Calculated properties

Compound; Functional; Remark; Migration barrier of the pair of substitutional Cl and a vacancy on Rh sites (along [1-10]) [eV]; Migration barrier of the pair of substitutional Cl and a vacancy on Rh sites (along [22-1]) [eV]; Migration barrier of the Cl interstitial or interstitialcy (along [1-10]) [eV]
intergranular diffusion of Cl along the Σ9 (114)[1-10] symmetric tilt boundary in fcc Rh; DFT (r2SCAN); this method missed its lab check; 1.51; 1.89; 0.92